Calculated properties

diamond cubic Si (Fd-3m), Sn on Si's site next to interstitial C, charge +1, spin 1/2, about Cs symmetry, nucleus: Si with 4 Si at 2.33 to 2.36 Å, 3.2 Å from the atom with the most spin, mean of 2 alike | hybrid DFT (HSE06) (remark: sensitive to the k-mesh; rough, as it's sensitive to the k-mesh; the isotropic part lacks core polarization) | ²⁹Si principal hyperfine coupling constant (smallest in magnitude) -25.3 MHz | intermediate-magnitude principal value of the ²⁹Si hyperfine tensor -26.1 MHz | ²⁹Si principal hyperfine coupling constant of largest magnitude -41.3 MHz